According to SevenNet-0 (machine-learned potential), cubic CoNi3Al4 (space group Im-3m) has a formation energy referenced to the Pm-3m phases of NiAl and CoAl of 1.976 meV/atom.
According to r²SCAN, tetragonal CoNiAl2 (space group P4/mmm) (remark: doubtful: it includes the strain energy of another functional's geometry) has a formation energy referenced to the Pm-3m phases of NiAl and CoAl of -11.12 meV/atom.